DFT results

Task: estimate the rVV10 result for trigonal Pt2MoSe4Te2 [P-3m1].
Answer: magnetic moment 0.27 Bohr magnetons per atom

Task: estimate the hybrid DFT (HSE06) result for NiPd2Zn [Fm-3m].
Answer: magnetic moment 0.26 Bohr magnetons per atom

Task: estimate the PBEsol+SOC result for trigonal Pt2Ni3Co [P3m1].
Answer: magnetic moment 0.69 Bohr magnetons per atom

Task: estimate the DFT (r2SCAN) result for tetragonal PdCoMn4V6 [I4/mmm] (remark: doubtful).
Answer: magnetic moment 0.07 Bohr magnetons per atom